Simulation summary

[GGA-PBE] cubic Ni2MnIn (Fm-3m, No. 225), (110) slab, t_film = 4.3 Å: net magnetic moment = 1.14 μB per atom
[LDA] MnFeNi2 (P4/mmm): net magnetic moment = 1.71 μB per atom
[GGA-PBE] Co, (10-10)-oriented slab, approx. thickness 11 Å, Ru instead of the outermost Co: net magnetic moment = 1.36 μB per atom
[LDA] monoclinic RuCoSi2 (P21, No. 4), (100) slab, t_film = 4.6 Å: net magnetic moment = 0.00 μB per atom
[GGA-PBE] tetragonal KFe2As2 (I4/mmm, No. 139), (101) slab, t_film = 7.1 Å: net magnetic moment = 0.64 μB per atom
[LDA] rhombohedral MnBi2P2I2 (R-3m, No. 166): net magnetic moment = 0.69 μB per atom
[GGA-PBEsol] monoclinic Fe2MoNi2 (C2/m, No. 12): net magnetic moment = 1.04 μB per atom
[LDA] tetragonal Ti2CrN3 (I4/mmm, No. 139), (110) slab, t_film = 6.3 Å: net magnetic moment = 0.42 μB per atom